First-principles data

According to B3LYP-D4/C-PCM, the intermediate of the Si(GeH3)3-OH + F⁻ reaction (Si–O cleavage, aqueous, SiGe cluster model) (3 further explicit waters, etchant at 1 mol/L, associative path; at this point: adduct) has a length of the Si–O bond to the leaving group of 1.714 Å, a Si–F distance to the incoming group of 1.808 Å and an angle between the newly formed bond and the leaving-group bond of 88 degrees.

According to B3LYP-D4/C-PCM, the second transition state in the aqueous cleavage of the Si-O bond of Si(OSiH3)2(OH)-OH (a cluster model of SiO2) by HF with HCl (3 further explicit waters, etchant at 1 mol/L, its parts already together, associative path; at this point: Si-O breaks) has a length of the Si–O bond to the leaving group of 2.299 Å and a magnitude of the imaginary wavenumber of 134 cm⁻¹.

According to B3LYP-D4/C-PCM, the first transition state in the aqueous cleavage of the Si-O bond of Si(CH3)(OH)2-OSiH3 (a cluster model of a low-k organosilicate) by F⁻ (2 further explicit waters, etchant at 1 mol/L, associative path; at this point: Si-F forms) has a length of the Si–O bond to the leaving group of 1.691 Å, a magnitude of the imaginary wavenumber of 145 cm⁻¹, an internuclear distance of the nascent Si–F bond of 2.206 Å and an angle of the bond being formed to the leaving-group bond of 174 degrees.

At the ωB97X-D3(BJ) level, the Si(OCH3)4 + GeH4 → SiH(OCH3)3 + GeH3OCH3 TS (ligand exchange, gas phase) (on the S = 0 spin surface) shows a r(Si–O) for the bond being broken of 1.80 Å, a Si-O Mayer bond order (breaking bond) of 0.68, a r(Ge–H) for the bond being broken of 1.89 Å, a Ge-H Mayer bond order (breaking bond) of 0.34, a distance between the Si and H atoms of the bond being made of 1.64 Å and a Mayer bond order of the forming Si-H bond of 0.53.